Calculated properties

- trigonal Ni7Sn2Si2 (P3m1, no. 156), 4/4 superlattice: DFT (PBE) volume per atom 13.3 Å³ per atom
- hexagonal Ni2SnBi (P-6m2, no. 187), 3/3 superlattice: MACE-MPA-0 (machine-learned potential) volume per atom 18.8 Å³ per atom
- CdAs2 (I4122): PET-OMAD-S (machine-learned potential) volume per atom 24.8 Å³ per atom
- tetragonal ZrTiN2 (P4/mmm, no. 123), 3/3 superlattice: DFT (PBE) volume per atom 11.0 Å³ per atom